{"compound": "Dy3Tl5", "space_group": "Cmcm", "method": "r2SCAN meta-GGA", "states at the Fermi level [per eV per atom]": 0.48}
{"compound": "tetragonal CrMo2W", "space_group": "P4/mmm", "method": "r2SCAN meta-GGA", "permittivity at 633 nm (ε1)": 4.2, "permittivity at 633 nm (ε2)": 31}